Q: What does PBEsol give for Bi3PS2 (Immm) (remark: without LO-TO splitting)?
A: The top zone-centre optical mode is 218 cm-1.

Task: estimate the PET-OMat-S+D3(BJ) (machine-learned potential) result for double perovskite Sr2AlTaO6 (Fm-3m).
Answer: atomic volume 12 Å^3/atom

Task: estimate the HSE06 result for CaCo2Si2 (I4/mmm) (+2.4% biaxial strain in the (001) plane, other dimensions held).
Answer: computed Eg 0.0 eV

Task: estimate the PBEsol+DMFT result for Ca2VO3 (C2/m).
Answer: largest long-lived d-shell local moment in the paramagnetic state 2.896 μ_B and largest instantaneous d-electron local moment 2.981 μ_B

Q: What does LC-ωPBE give for gamma′-GaSe?
A: The computed minimum direct energy gap is 6.136 eV.
In experiments on GaSe (hexagonal layered), the smallest direct gap is 2.2 eV.

Task: estimate the LDA result for LiPtGa2 (Fm-3m).
Answer: E_f -0.7 eV per atom

Q: What does HSEsol give for BaIr2BAs (I4mm)?
A: The DOS near EF (about ±0.2 eV) is 0.213 states/eV per atom.

Task: estimate the TM result for LaAlIn2O6 (R-3).
Answer: computed minimum direct energy gap 2.587 eV

Q: What does HSE06 give for Ge7S2Se2Te3 (C2/m) (remark: doubtful)?
A: The electron effective mass is 0.25 m0.

Task: estimate the PET-OMat-S (machine-learned potential) result for NaGeP (R3m) (remark: without LO-TO splitting).
Answer: top zone-centre optical mode 362 cm-1

Task: estimate the rVV10 result for Te4Sb3AsCl4 (Cm) (-1% (001) biaxial strain).
Answer: a-axis lattice constant 12.52 Å, unit cell dimension b 8.272 Å, c-axis length 9.393 Å, calculated density 4.843 g cm⁻³, average nearest-neighbour interatomic distance 2.836 Å and shortest Te–neighbor distance in the first coordination shell 2.755 Å

Task: estimate the PBEsol result for corundum-type V2O3 (remark: doubtful; without LO-TO splitting).
Answer: top zone-centre optical mode 633 cm-1

Q: What does vdW-DF-C09 give for BaPtWO6 (P312)?
A: The E_f is -2.1 eV per atom.

Q: What does r2SCAN+D3(BJ) give for K2PI5 (I4mm)?
A: The E_f is -1.1 eV per atom.

Task: estimate the MACE-MPA-0 (machine-learned potential) result for ZrIrGe (P-62m).
Answer: atomic volume 17 Å^3/atom

Task: estimate the MACE-MPA-0 (machine-learned potential) result for TiVMoCu (F-43m).
Answer: Voigt–Reuss–Hill shear modulus 50.64 GPa, VRH Young's modulus 137.1 GPa, elastic stiffness coefficient c11 198.4 GPa, elastic stiffness coefficient c12 135.4 GPa, elastic stiffness coefficient c44 69.60 GPa and ν_VRH 0.354

Task: estimate the PET-OMAD-S (machine-learned potential) result for ScLi2Sb (P4/mmm).
Answer: Voigt–Reuss–Hill shear modulus 38.90 GPa, VRH Young's modulus 89.66 GPa, elastic stiffness coefficient c11 102.9 GPa, elastic stiffness coefficient c12 42.45 GPa, elastic stiffness coefficient c13 17.97 GPa and elastic stiffness coefficient c33 54.07 GPa

Q: What does r2SCAN give for Ag2HgSiTe4 (Pmn2_1)?
A: The lowest optical phonon frequency at Γ (imaginary shown as negative) is 16.06 cm-1.

Q: What does PBEsol give for SbSeO (I4/mmm) (fixed BiSeO cell)?
A: The lowest optical phonon frequency at Γ (imaginary shown as negative) is -113.4 cm-1.

Task: estimate the PET-OMAD-S+D3(BJ) (machine-learned potential) result for ordered InSbS1.5Se1.5 (R3m).
Answer: bulk modulus K 48 GPa

Q: What does MVS give for SrBi2O6 (P-31m) (at 6 GPa)?
A: The computed minimum direct energy gap is 2.768 eV.

Task: estimate the PBEsol result for K2Na2ZrS3Se (Cm) (remark: doubtful: the cells may differ in a second way, such as a distortion that only some of them made, so their differences needn't come from the stated change).
Answer: average high-frequency dielectric constant 3.051

Task: estimate the HSE06 result for La2TiNbGe2 (P-4m2) (remark: without LO-TO splitting).
Answer: top zone-centre optical mode 268 cm-1

Q: What does SevenNet-l3i5 (machine-learned potential) give for ordered Cd0.2Zn0.8S0.4Te0.6 (R3m) (remark: without LO-TO splitting)?
A: The top zone-centre optical mode is 283 cm-1.

Q: What does revTPSS give for SrCaO2 (I41/amd)?
A: The atomic volume is 16 Å^3/atom.

Q: What does r2SCAN give for ordered CuIn0.5Ga0.5S2 (I-4)?
A: The atomic volume is 20 Å^3/atom.

Task: estimate the PBEsol result for RbMgSbI6 (P312) (at 6 GPa).
Answer: atomic volume 34 Å^3/atom

Task: estimate the MACE-MPA-0 (machine-learned potential) result for Rh2ZnGe (P4/mmm).
Answer: atomic volume 14 Å^3/atom

Q: What does PET-OMat-S (machine-learned potential) give for Na2ZnSiTe4 (I-4)?
A: The atomic volume is 34 Å^3/atom.

Q: What does HSE06 give for Rb2TlPO4 (I-42m)?
A: The computed Eg is 4.4 eV.

Task: estimate the HSE06+BSE result for Ba2ZnO2Cl2 (C2/m).
Answer: Eb (lowest direct exciton) 1.119 eV, lowest bright exciton energy 5.048 eV and refractive index at 589 nm including excitonic effects 1.973

Q: What does mBEEF give for Sc2InS (R3m)?
A: The E_f is -1.2 eV per atom.